formula & system & functional & remark & BE (positive if bound) vs. 2 separate interstitial F 5.1 Å into a-HfO2, E_F set at the a-In2O3 VBM [eV] & E_bind (>0 if bound) with respect to 2 separate F_i at 5.1 Å inside a-HfO2, E_F at the a-In2O3 mid-gap [eV] & binding energy (positive if bound) relative to 2 separate atoms of interstitial F 5.1 Å into the amorphous HfO2, Fermi level at the CBM of amorphous In2O3 [eV] \\
\hline
V_O–2F complex near the interface of a-HfO2 on a-In2O3 & 0.0 Å deep in a-HfO2, measured from interface 1 & hybrid DFT (HSE06) & one site in one model; a lower structure may be missing; includes a wider rearrangement of the stack; not checked against measurements & 3.67 & 3.67 & 3.67 \\